Computed values

Zn substituting for Si in Hf2IrSi2 (C2/m) (1 in 12) was studied in r²SCAN, where its length of lattice vector a equals 8.800 Å, its b-axis lattice constant equals 8.867 Å, its length of lattice vector c equals 4.153 Å, its average bond length at the dopant site (9 nearest neighbors) equals 2.672 Å and its lattice volume change on a per-atom basis equals 0.340 %. Within r²SCAN, Si$_{4}$C$_{3}$Ge (No. 6) is found to have a length of lattice vector a of 5.415 Å, a b-axis lattice constant of 3.223 Å and a length of lattice vector c of 5.756 Å. Mn substituting for Mo in ScMoNi6 (Pmm2) (1 in 4) was studied in r²SCAN, where its length of lattice vector a equals 4.114 Å, its b-axis lattice constant equals 5.120 Å, its length of lattice vector c equals 4.535 Å, its average bond length at the dopant site (12 nearest neighbors) equals 2.563 Å and its lattice volume change on a per-atom basis equals -0.197 %. Within r²SCAN, $\mathrm{Si_{Sn}}$ in IrSn (No. 164) (1 in 18) is found to have a length of lattice vector a of 3.947 Å, a length of lattice vector c of 5.654 Å, an average bond length at the dopant site (6 nearest neighbors) of 2.429 Å and a lattice volume change on a per-atom basis of -1.763 %. Pb$_{5}$SnS$_{2}$Te$_{4}$ (No. 6) was studied in r²SCAN, where its length of lattice vector a equals 7.717 Å, its b-axis lattice constant equals 4.477 Å and its length of lattice vector c equals 11.10 Å. Within r²SCAN, ordered Sn$_{0.375}$Si$_{0.625}$ (No. 156) is found to have a length of lattice vector a of 4.095 Å and a length of lattice vector c of 13.80 Å. Experiment gives Ni (P63/mmc) a = 2.495, c = 4.088 Å (α, hcp, 298 K). Experiment gives Ni (α) a density of 8.9 g/cm³ (293 K). Within GGA-PBEsol, hcp Ni (P63/mmc) is found to have a length of lattice vector a of 2.443 Å, a length of lattice vector c of 4.022 Å, a D$_{calc}$ of 9.379 g/cm3, an average nearest-neighbour interatomic distance of 2.443 Å and an average bond length from Ni to its 12 closest atoms of 2.449 Å. $\mathrm{P_{O}}$ (site 1 of 3) in Ba$_{2}$Hf$_{3}$O$_{8}$ (No. 12) (1 in 16) was studied in HSE, where its length of lattice vector a equals 12.23 Å, its b-axis lattice constant equals 6.625 Å, its length of lattice vector c equals 5.635 Å, its average bond length at the dopant site (3 nearest neighbors) equals 2.703 Å and its lattice volume change on a per-atom basis equals 3.287 %. O substituting for N in W2N (P63/mmc) (1 in 8) was studied in r²SCAN, where its length of lattice vector a equals 2.855 Å, its length of lattice vector c equals 10.31 Å, its average bond length at the dopant site (6 nearest neighbors) equals 2.216 Å and its lattice volume change on a per-atom basis equals 0.137 %. $\mathrm{Se_{P}}$ (site 1 of 2) in AlB$_{3}$P$_{2}$As$_{2}$ (No. 156) (1 in 8) was studied in r²SCAN, where its length of lattice vector a equals 3.438 Å, its length of lattice vector c equals 11.63 Å, its average bond length at the dopant site (4 nearest neighbors) equals 2.209 Å and its lattice volume change on a per-atom basis equals 1.781 %. Within r²SCAN, $\mathrm{Lu_{Sr}}$ in SrS$_{3}$ (No. 41) (25% Lu) is found to have a length of lattice vector a of 6.784 Å, a b-axis lattice constant of 8.080 Å, a length of lattice vector c of 6.985 Å, an average bond length at the dopant site (9 nearest neighbors) of 2.994 Å and a lattice volume change on a per-atom basis of -4.961 %. La2Pd4AgSb3 (P-4m2) was studied in r²SCAN, where its length of lattice vector a equals 4.587 Å and its length of lattice vector c equals 10.61 Å. $\mathrm{Zn_{Co}}$ in Fe$_{5}$Co (No. 164) (12.5% Zn) was studied in r²SCAN, where its length of lattice vector a equals 2.526 Å, its length of lattice vector c equals 26.05 Å and its lattice volume change on a per-atom basis equals 21.47 %. CuSiF6 (P-1) was studied in HSE, where its length of lattice vector a equals 4.880 Å, its b-axis lattice constant equals 5.056 Å and its length of lattice vector c equals 5.067 Å. $\mathrm{Ir_{In}}$ in rocksalt InP (No. 225) (25% Ir) was studied in r²SCAN, where its length of lattice vector a equals 5.443 Å, its average bond length at the dopant site (6 nearest neighbors) equals 2.725 Å and its lattice volume change on a per-atom basis equals -2.825 %. Within GGA-PBEsol, CaRhFeP$_{2}$ (No. 22) is found to have a length of lattice vector a of 5.512 Å, a b-axis lattice constant of 5.513 Å, a length of lattice vector c of 9.687 Å, a D$_{calc}$ of 5.884 g/cm3, an average nearest-neighbour interatomic distance of 2.437 Å and an average bond length from P to its 5 closest atoms of 2.320 Å.